crystal & symmetry & case & theory & remark & result \\
\hline
ZnInGeAs3 & Cm & electrons & HSE06 with spin–orbit coupling & - & Seebeck coefficient at 600 K (doping 1e+18 per cm³) -257 μV/K; Seebeck coefficient at 600 K (doping 1e+19 per cm³) -189 μV/K; Seebeck coefficient at 600 K (doping 1e+20 per cm³) -108 μV/K \\
2H-MoSeS & P6$_3$mc, hexagonal & electrons in the conduction band & r²SCAN with spin–orbit coupling & The undoped crystal's own electrons and holes change the coefficient by 10 μV/K or more up to 10¹⁸ per cm³ at 900 K, and the second set's often at heavier doping and lower temperature too. Those values hang on the gap, and on giving electrons and holes the same relaxation time. r2SCAN usually makes a gap too narrow. HSE06 gives these bands a gap of 1.35 eV & Seebeck coefficient at 600 K (doping 1e+18 per cm³) -709 μV/K; Seebeck coefficient at 600 K (doping 1e+19 per cm³) -511 μV/K; Seebeck coefficient at 600 K (doping 1e+20 per cm³) -317 μV/K; Seebeck coefficient at 600 K (doping 1e+21 per cm³) -145 μV/K \\